DFT results

According to ωB97M-V//ωB97X-D3(BJ), gaseous SeH(NHMe) (name: hydrido(methylamido)selenium) has a Se 4p share of the extra electron's orbital in the fragmented anion of 98 % and a root-mean-square radius of the extra electron's orbital in the fragmented anion of 1.5 Å.
According to ωB97M-V//ωB97X-D3(BJ), gaseous SeMe(CF3) (name: methyl(trifluoromethyl)selenium) has a Se 4p share of the extra electron's orbital in the fragmented anion of 93 % and a root-mean-square radius of the extra electron's orbital in the fragmented anion of 1.5 Å.
At the ωB97M-V//ωB97X-D3(BJ) level, gaseous SeH(NMe2) (name: (dimethylamido)hydridoselenium) shows a Se 4p share of the extra electron's orbital in the fragmented anion of 95 % and a root-mean-square radius of the extra electron's orbital in the fragmented anion of 1.7 Å.
According to ωB97M-V//ωB97X-D3(BJ), gaseous SeMe(NHMe) (name: methyl(methylamido)selenium) (remark: the ion is at best metastable) has a Se 4p share of the extra electron's orbital in the fragmented anion of 95 % and a root-mean-square radius of the extra electron's orbital in the fragmented anion of 1.6 Å.
At the ωB97M-V//ωB97X-D3(BJ) level, gaseous SeMe(SiH3) (name: methyl(silyl)selenium) shows a Se 4p share of the extra electron's orbital in the fragmented anion of 86 %, a C 2p share of the extra electron's orbital in the fragmented anion of 6 %, a H 1s share of the extra electron's orbital in the fragmented anion of 5 % and a root-mean-square radius of the extra electron's orbital in the fragmented anion of 1.9 Å.